r²SCAN gives oxygen vacancy in TiN(001)/m-HfO2(010)/TiN(001) stack with oxygen content raised by 7.5 atoms per nm² (4.1 Å from the electrode's outer plane at interface 1, in the monoclinic HfO2, at a site bonded to 3 Hf, 9.4×10¹³ per cm²) (remark: one site in one model; the defect moves or rebonds away from this site; includes another atom's leaving its site; only metastable here; includes a wider rearrangement of the stack; not checked against measurements) a formation energy at the metal gate Fermi level, chemical potential from O2 molecules of 1.95 eV, a scavenging reaction energy, this site's O to an inner N site of the electrode with the N pushed interface-ward or into the interface, negative if favorable of 1.26 eV, a scavenging energy for moving this site's O into an existing N vacancy in the electrode (negative = favourable) of -3.23 eV and an interface segregation energy of O from this site, nearer interface (negative if favourable) of -0.35 eV.